Task: estimate the ωB97X-D3(BJ) result for the gas-phase protolysis Mo(CH2CHCH2)Cp(CO)2 + (CH3)2NNH2 → Mo(CH3N(CH3)NH)Cp(CO)2 + CH3CHCH2.
Answer: Mo-C distance (reacting bond in the first reactant) 2.20 Å, Mo-C Mayer bond order (reacting bond in the first reactant) 1.98, Hirshfeld charge on the Mo in the first reactant 0.38 e, H-N distance (reacting bond in the second reactant) 1.01 Å and H-N Mayer bond order (reacting bond in the second reactant) 0.99

Q: What does ωB97X-D3(BJ) give for the transition state of the gas-phase protolysis MoH2(EtCp)2 + HCl → MoH2(EtCp)Cl + EtCpH (singlet path; EtCpH: 1-ethylcyclopentadiene)?
A: The Mo-C distance (breaking bond) is 2.18 Å, the Mo-C Mayer bond order (breaking bond) is 2.41, the H-Cl distance (breaking bond) is 2.14 Å, the H-Cl Mayer bond order (breaking bond) is 0.16, the Mo-Cl distance (forming bond) is 3.37 Å and the Mo-Cl Mayer bond order (forming bond) is 0.25.

Q: What does ωB97X-D3(BJ) give for the metathesis reaction Mo(CH3)3F3 + Al(CH3)3 → Mo(CH3)4F2 + Al(CH3)2F in the gas phase?
A: The Mo-C distance (new bond in the first product) is 2.16 Å, the Mo-C Mayer bond order (new bond in the first product) is 1.05, the Hirshfeld charge on the Mo in the first product is 0.84 e, the Al-F distance (new bond in the second product) is 1.67 Å, the Al-F Mayer bond order (new bond in the second product) is 1.06 and the Hirshfeld charge on the Al in the second product is 0.65 e.

Q: What does ωB97X-D3(BJ) give for the transition state of the gas-phase ligand exchange Mo(CH2CHCH2)Cp(CO)2 + TiCl4 → MoCpCl(CO)2 + Ti(CH2CHCH2)Cl3 (elementary reaction 2 of 2 in the spin-singlet route)?
A: The Mo-C distance (bond that the reaction breaks) is 3.43 Å, the Mo-C Mayer bond order (bond that the reaction breaks) is 0.11, the Ti-Cl distance (bond that the reaction breaks) is 2.59 Å, the Ti-Cl Mayer bond order (bond that the reaction breaks) is 0.46, the Mo-Cl distance (bond that the reaction forms) is 2.45 Å and the Mo-Cl Mayer bond order (bond that the reaction forms) is 0.64.